Computed values

Ir at the Li position (IrLi) in rhombohedral NbLiO3 [R3c, No. 161] was studied in r2SCAN with HSE06 band edges (remark: a charge may not be stable; such peaks were too low in GaN), where its emission maximum assuming radiative electron capture by a center of charge +3 equals 2.04 eV.
Within r2SCAN with HSE06 band edges, Zr at the Al position (ZrAl) in normal spinel Al2MgO4 (remark: such peaks were too low in GaN; this method missed its lab check on levels) is found to have an emission maximum assuming radiative hole capture by a center of charge 0 of 4.45 eV.
K at the Al position (KAl) in Al3YN4 [Cm, No. 8] (ordered-alloy cell, site 2a, N coordination number 4, mean interatomic distance to these N atoms 1.95 Å) was studied in r2SCAN with HSE06 band edges + a polaron self-interaction correction (remark: such peaks were too low in GaN), where its emission maximum assuming radiative electron capture by a center of charge -1 equals 1.49 eV.
Within r2SCAN+rVV10 with HSE06 band edges, P at the Sb position (PSb) in stibnite Sb2S3 (at the 4c position, 6 × S at ⟨d⟩ = 2.84 Å) (remark: such peaks were too low in GaN) is found to have an emission maximum assuming radiative electron capture by a center of charge +2 of 0.51 eV.
Within r2SCAN with HSE06 band edges, Ir at the Zn position (IrZn) in ordered Mg0.25Zn0.75Se [P-43m, No. 215] (alloy with an ordered atomic arrangement) (remark: such peaks were too low in GaN) is found to have an emission maximum assuming radiative electron capture by a center of charge +1 of 1.36 eV.
Cu at the Nb position (CuNb) in B-Nb2O5 [C2/c, No. 15] was studied in r2SCAN with HSE06 band edges (remark: such peaks were too low in GaN; this method missed its lab check on levels), where its emission maximum assuming radiative hole capture by a center of charge -3 equals 1.70 eV.
Within r2SCAN+rVV10 with HSE06 band edges, the P interstitial (P_i) in ordered AlSb0.5As0.5 [P-4m2, No. 115] (alloy with an ordered atomic arrangement) (remark: a lower state may be missing; such peaks were too low in GaN) is found to have an emission maximum assuming radiative hole capture by a center of charge -1 of 0.52 eV.
Within r2SCAN with HSE06 band edges + a polaron self-interaction correction, Ba at the B position (BaB) in Al7BN8 [Cm, No. 8] (alloy with an ordered atomic arrangement) (remark: not converged with the cell's size; such peaks were too low in GaN; this method missed its lab check on levels) is found to have an emission maximum assuming radiative electron capture by a center of charge 0 of 3.09 eV.